{"compound": "SrPbTi2O6", "space_group": "I-42m", "method": "RPBE", "remark": "doubtful: the cell and its end members may not have kept one structure", "mixing energy relative to SrTiO3 and PbTiO3 in the I4/mcm structure [meV/atom]": -0.621}